Simulation summary

a-In-Ga-O (cation ratio In:Ga = 1:2), O atom (bonded to 1 In and 2 Ga; 3.13 Å from the defect) at interstitial H (charge -1; as a hydroxyl; nearest metals Ga at 2.4 Å, In at 2.7 Å, Ga at 2.8 Å, Ga at 3.1 Å and Ga at 3.2 Å) by r2SCAN meta-GGA (remark: such values missed their lab check; a learned potential made the glass; metals trap two of the electrons, and in HSE06 such forms are almost never as stable as charge +1; includes a lasting rearrangement of the glass) => ¹⁷O quadrupole coupling constant (C_Q) 5.25 MHz, asymmetry parameter η of the electric field gradient tensor 0.28
formation of Mo(s), 2 POF₃(g) and 4 PF₃(g) from Mo(PF₃)₆(g) and O₂(g) by rev-vdW-DF2 (remark: this method missed its lab check, putting depositions too far uphill) => ZPE-uncorrected reaction energy (electronic energies only) -2.48 eV, reaction free energy at 200 °C with each gas at 1 bar -5.91 eV, reaction free energy at 300 °C with each gas at 1 bar -6.56 eV, reaction free energy at 400 °C with each gas at 1 bar -7.19 eV